Calculated properties

We ran DFT (r2SCAN) on BaMn2Bi2 [I4/mmm] (1.5 GPa) and found that its lowest optical phonon frequency at Γ (imaginary shown as negative) is 58.88 1/cm. We ran PET-OMat-S (machine-learned potential) on Co3PtSi4 [R3] and found that its lowest optical phonon frequency at Γ (imaginary shown as negative) is 99.38 1/cm. We ran DFT (r2SCAN) on ZnGa4P4S [R3m] and found that its lowest optical phonon frequency at Γ (imaginary shown as negative) is 57.56 1/cm, its average ε∞ is 8.531 and its directionally averaged long-wavelength refractive index is 2.921. When HfRuTiSi2 [I-4m2] (with the lattice vectors of HfRuNiSi2) is calculated with HISS, the lowest optical phonon frequency at Γ (imaginary shown as negative) is 137.9 1/cm. When rhombohedral arsenic telluride (ε_[0001] = -1.5%, uniaxial) is calculated with CHGNet 0.3.0+D3(BJ) (machine-learned potential), the lowest optical phonon frequency at Γ (imaginary shown as negative) is 28.51 1/cm. We ran MACE-MPA-0 (machine-learned potential) on BaRuN [P42/mmc] and found that its lowest optical phonon frequency at Γ (imaginary shown as negative) is 22.09 1/cm. When chalcopyrite zinc tin nitride is calculated with SevenNet-l3i5+D3(BJ) (machine-learned potential), the lowest optical phonon frequency at Γ (imaginary shown as negative) is 134.9 1/cm. When VPd2Au [P4/mmm] (ε_[100] = -0.75%, uniaxial) is calculated with DFT (r2SCAN), the lowest optical phonon frequency at Γ (imaginary shown as negative) is 68.82 1/cm. We ran DFT (PBEsol) on K3LuBr6 [R3] and found that its lowest optical phonon frequency at Γ (imaginary shown as negative) is 37.25 1/cm, its average ε∞ is 2.811, its directionally averaged long-wavelength refractive index is 1.677 and its double refraction (ne − no) is -0.001. When SrFeIrSe6 [P312] is calculated with DFT (r2SCAN) (remark: doubtful), the lowest optical phonon frequency at Γ (imaginary shown as negative) is -38.70 1/cm. We ran DFT (PBEsol) on Ba4MgTe5 [R-3m] and found that its lowest optical phonon frequency at Γ (imaginary shown as negative) is 33.85 1/cm, its average ε∞ is 6.915, its directionally averaged long-wavelength refractive index is 2.630 and its double refraction (ne − no) is 0.003. We ran r²SCAN+D3(BJ) on BiSbAlS4Br [Cm] (-2.4% biaxial strain in the (001) plane) and found that its lowest optical phonon frequency at Γ (imaginary shown as negative) is 55.07 1/cm. We ran DFT (PBEsol) on ordered Cd0.6Zn0.4Te [R3m] and found that its lowest optical phonon frequency at Γ (imaginary shown as negative) is 22.25 1/cm. We ran DFT (r2SCAN) on MnFe2 [Cmcm] (+2.4% (100) biaxial strain) and found that its lowest optical phonon frequency at Γ (imaginary shown as negative) is 157.0 1/cm. When Cu2ZnSnS4 [I-42m] is calculated with DFT (r2SCAN), the lowest optical phonon frequency at Γ (imaginary shown as negative) is 75.22 1/cm. We ran DFT (PBEsol) on MgHg3S2Se2 [R3m] and found that its lowest optical phonon frequency at Γ (imaginary shown as negative) is 19.74 1/cm. When CsCl-type PdAl (-1.2% (001) biaxial strain) is calculated with EAM (force field), the lowest optical phonon frequency at Γ (imaginary shown as negative) is 201.4 1/cm. We ran DFT (r2SCAN) on AlB2-type magnesium diboride (under +1.5% shear between [1-100] and [11-20]) and found that its lowest optical phonon frequency at Γ (imaginary shown as negative) is 335.2 1/cm. We ran DFT (r2SCAN) on Fr2NbSeCl5 [I4mm] (ε_[001] = +3%, uniaxial) and found that its lowest optical phonon frequency at Γ (imaginary shown as negative) is 33.55 1/cm, its average ε∞ is 3.175, its directionally averaged long-wavelength refractive index is 1.782 and its double refraction (ne − no) is 0.083. When Zn5S3SeTe [R3m] is calculated with PET-OMat-S (machine-learned potential), the lowest optical phonon frequency at Γ (imaginary shown as negative) is 35.00 1/cm, the orientation-averaged phonon thermal conductivity at 300 K is 6.838 W m-1 K-1, the phonon thermal conductivity perpendicular to the c-axis at 300 K is 7.950 W m-1 K-1, the c-axis component of the lattice thermal conductivity tensor at 300 K is 4.614 W m-1 K-1 and the κl,avg (300 K, no isotope scattering) is 7.032 W m-1 K-1. When InGa3BAs5 [R3m] is calculated with MACE-MPA-0 (machine-learned potential), the lowest optical phonon frequency at Γ (imaginary shown as negative) is 35.91 1/cm. When orthorhombic chromium monoboride is calculated with DFT (LDA), the lowest optical phonon frequency at Γ (imaginary shown as negative) is 292.8 1/cm. When In4As3Bi [P-43m] is calculated with MACE-MPA-0 (machine-learned potential), the lowest optical phonon frequency at Γ (imaginary shown as negative) is 42.40 1/cm. When Au3Cu [Pm-3m] (+2% biaxial strain in the (110) plane) is calculated with hybrid DFT (HSE06), the lowest optical phonon frequency at Γ (imaginary shown as negative) is 74.51 1/cm. We ran PET-OMat-S+D3(BJ) (machine-learned potential) on Cd2Mg2S3Se [R3m] and found that its lowest optical phonon frequency at Γ (imaginary shown as negative) is 33.97 1/cm. We ran DFT (r2SCAN) on BaCdOSe [P63mc] (+1.5% (0001) biaxial strain) and found that its lowest optical phonon frequency at Γ (imaginary shown as negative) is 41.85 1/cm, its average ε∞ is 4.971, its directionally averaged long-wavelength refractive index is 2.229 and its double refraction (ne − no) is -0.232. We ran EAM (force field) on MgAg2Cu [I4/mmm] (+1.2% (110) biaxial strain) and found that its lowest optical phonon frequency at Γ (imaginary shown as negative) is 104.4 1/cm. We ran BEEF-vdW on WMnFeAl [F-43m] (-1% (001) biaxial strain) and found that its lowest optical phonon frequency at Γ (imaginary shown as negative) is 186.6 1/cm. When LaPt2In2B [P4/mmm] is calculated with hybrid DFT (HSE06), the lowest optical phonon frequency at Γ (imaginary shown as negative) is -77.41 1/cm. We ran PET-OMat-S (machine-learned potential) on Nb7Ir [I4/mmm] and found that its lowest optical phonon frequency at Γ (imaginary shown as negative) is 113.7 1/cm. When NbNiCuIn [F-43m] (with the lattice vectors of HfNiCuIn) is calculated with PET-OMat-S (machine-learned potential), the lowest optical phonon frequency at Γ (imaginary shown as negative) is 124.0 1/cm. We ran SOGGA on Sc2YAl2N5 [R3m] (+3% (0001) biaxial strain) and found that its lowest optical phonon frequency at Γ (imaginary shown as negative) is 110.5 1/cm.